Simulation summary

## OH-bearing amorphous HfO2 with 6.7 OH per nm², recoil ejection of O from the surface, kick along the outward normal to the O atom, which has 3 O-Hf bonds to the surface and lies 3.17 Å below the highest atom, 1.19 nm² cell at 0 K, one trajectory after a recoil of 12.65 eV
r2SCAN molecular dynamics results
remark: a learned potential made the glass
oxygen height increase Δh at 4.44 fs: 0.54 Å
oxygen height increase Δh at 9.31 fs: 1.07 Å
oxygen height increase Δh at 14.03 fs: 1.51 Å
oxygen height increase Δh at 20.72 fs: 2.04 Å
oxygen height increase Δh at 28.37 fs: 2.57 Å
oxygen height increase Δh at 35.28 fs: 3.01 Å